Simulation summary

- NbNi2 (space group P63/mmc), (10-10) surface, 12.3 Å film: r²SCAN work function φ 4.2 eV
- Bi2 Ir1 Sc4 (space group C2/c), $\mathrm{Pt_{Ir}}$ center, 1-in-4 replacement: BEEF-vdW N(E) within ~0.4 eV of E$_{F}$ 0.698 states/eV per atom
- Hg1 Mg1 S3 Zn1 (space group C2): GGA-PBEsol (remark: doubtful: it relaxed to a cell whose proportions differ from the given one's by over 8%) computed width of the largest electronic gap close to E$_{F}$ 1.186 eV, computed energy gap between occupied and unoccupied states 1.186 eV
- Rh1 Ru1 V1 Zn1 (space group F-43m), $\mathrm{Ti_{V}}$ center, 1-in-8 replacement: GGA-PBEsol N(E) within ~0.4 eV of E$_{F}$ 0.297 states/eV per atom
- Ru4 Sc1 Ta2 V1 (space group P4/mmm): r²SCAN N(E) within ~0.4 eV of E$_{F}$ 0.462 states/eV per atom, spin polarization ratio near the Fermi energy 46.38 %, maximum local spin moment 1.633 μ_B, energy of mixing ΔE$_{mix}$ (reference states: ScV$_{3}$Ru$_{4}$ and ScTa$_{3}$Ru$_{4}$, both in space group P4/mmm) -38.49 meV/atom
- MnGaGe (space group P4/nmm), Pt substituting for Ge, 1 in 8: PBEsol+DMFT largest long-lived d-shell local moment in the paramagnetic state 2.072 μ_B, largest instantaneous d-shell moment m$_{inst}$ 2.671 μ_B
- ordered CrSeCl$_{0.5}$I$_{0.5}$ (space group Pmm2): HSE computed energy band gap 1.0 eV
- Al1 O1 Ti3 (space group Cmcm): r2SCAN+D3(BJ) E$_{f}$ -1.4 eV/atom
- ordered In$_{0.25}$Ga$_{0.75}$P$_{0.875}$As$_{0.125}$ (space group R3m), $\mathrm{B_{Ga}}$ center (site 6 of 6), 1-in-18 replacement: MACE-MPA-0 (machine-learned potential) energy of substitution 1.9 eV
- Ba1 Pt3 (space group R-3m): r²SCAN N(E) within ~0.4 eV of E$_{F}$ 0.447 states/eV per atom
- AgBC4N4 (space group P-43m), Ga substituting for N, 1 in 16: HISS computed width of the largest electronic gap close to E$_{F}$ 3.493 eV, computed energy gap between occupied and unoccupied states 3.493 eV, total magnetization of the cell 2 μ_B, maximum local spin moment 0.810 μ_B
- La1 Sc1 Zn4 (space group F-43m): GGA-PBEsol N(E) within ~0.4 eV of E$_{F}$ 0.706 states/eV per atom
- As1 Nb1 P2 Ta2 (010) surface (space group Amm2), d$_{slab}$ = 5.0 Å: HSE (remark: doubtful: it includes the strain energy of another functional's geometry) surface formation energy 2.5 J m-2
- Cu1 Ir1 Sc2 (space group Fm-3m), neutral $\mathrm{V_{Cu}}$ center, 32-atom supercell, elemental reference states: HSE (remark: doubtful: it includes the strain energy of another functional's geometry) ΔE$_{f}$ 0.6 eV
- Sn2S3Se (space group P3m1), As substituting for S (site 4 of 6), 1 in 18: rev-vdW-DF2 energy of substitution 2.0 eV
- dimagnesium silicate (Mg$_{2}$SiO$_{4}$) (space group I-42d), neutral $\mathrm{Si_{i}}$ center, 56-atom supercell, elemental reference states: PBEsol+D3(BJ) (remark: doubtful: it includes the strain energy of another functional's geometry) ΔE$_{f}$ 5.0 eV
- Fe3 Si1 V2 (10-10) surface (space group P6$_{3}$/mmc), d$_{slab}$ = 4.0 Å: r2SCAN+rVV10 (remark: doubtful) magnetic moment per atom 1.0 μB/atom
- As4 Ca5 P4 (space group C2/m): DFT-LDA (remark: doubtful: it includes the strain energy of another functional's geometry) E$_{f}$ -0.9 eV/atom
- Co1 Ru4, (0001) film, around 11 Å thick, {111} surface in the parent cubic setting, substitutional Fe on the outermost Ru sites: r²SCAN (remark: doubtful) magnetic moment per atom 1.9 μB/atom
- K2NiF4-type Ca2SiO4 (space group I4/mmm), Sb substituting for Si, 1 in 5: r²SCAN lattice parameter along the a axis 3.675 Å, c-axis lattice parameter 11.74 Å, average distance from the dopant site to its 6 nearest neighbors 2.036 Å, change in average atomic volume 7.141 %
- Ca3InN3 (space group Cmcm), neutral N interstitial, 28-atom cell, from the pure elements: LAK (remark: doubtful: it includes the strain energy of another functional's geometry) ΔE$_{f}$ 1.1 eV
- Co3 Ni1 Pt3 (11-20) surface (space group R3m), d$_{slab}$ = 5.3 Å: EAM (force field) surface formation energy 2.4 J m-2
- La3ScO6 (space group R3): r²SCAN ρ 5.896 g/cm³, mean nearest-neighbour distance 2.219 Å, lattice parameter along the a axis 6.016 Å, c-axis lattice parameter 15.04 Å, mean bond length at the La site for 6-fold coordination 2.448 Å, mean bond length at the Sc site for 6-fold coordination 2.158 Å
- Ag1 Fe2 Pd6 (001) surface (space group C2/m), d$_{slab}$ = 7.6 Å: PET-OMat-S (machine-learned potential) surface formation energy 1.7 J m-2
- Mg3 Sc1 Zn8 (space group P3m1), neutral $\mathrm{V_{Zn}}$ center (site 3 of 4), 36-atom supercell, elemental reference states: DFT-LDA (remark: doubtful: it includes the strain energy of another functional's geometry) ΔE$_{f}$ 1.1 eV
- ZrZn2Al5 (space group P-1): r²SCAN volume 17 Å³/atom
- ordered Sn$_{0.1875}$Si$_{0.8125}$ (space group Cm), $\mathrm{Co_{Si}}$ center (site 5 of 13), 1-in-26 replacement: MS-PBEl (remark: doubtful: it includes the strain energy of another functional's geometry) energy of substitution 1.8 eV
- CsRb3Cu2As2 (space group Pm), Sn substituting for As (9-fold site), 12.5% Sn: HSE computed width of the largest electronic gap close to E$_{F}$ 0.641 eV, computed energy gap between occupied and unoccupied states 0.641 eV, total magnetization of the cell 1 μ_B, maximum local spin moment 0.160 μ_B
- CoPt (space group P4/nmm), (001) surface, 7.2 Å film: MS1 (remark: doubtful: it includes the strain energy of another functional's geometry) surface formation energy 1.7 J m-2
- Au4 Cu1 Ga2 (space group Pbam): HSE computed energy band gap 0.0 eV
- Cu5In (space group Cmmm), Zn substituting for Cu (site 1 of 3), 1 in 30: GGA-PBEsol N(E) within ~0.4 eV of E$_{F}$ 0.309 states/eV per atom
- Zr6CO (space group R32), neutral C interstitial, 32-atom cell: GAM N(E) within ~0.4 eV of E$_{F}$ 0.788 states/eV per atom